compound, space group, case, method, surface energy γ [J m-2]
orthorhombic ordered Hf1.5Ti0.5N, No. 38, "(010) surface plane, film thickness 11.2 Å", PET-OMat-S (machine-learned potential), 2.0
ScAlN2, R3m, "(11-20) surface, 9.7 Å film", PET-OMat-S (machine-learned potential), 1.4
GaAlBAs3, P3m1, "(11-20) surface, 7.7 Å film", r2SCAN meta-GGA, 0.6
rhombohedral NiRuSi4, No. 166, "(11-20) surface plane, film thickness 5.8 Å", DFT (PBEsol), 1.5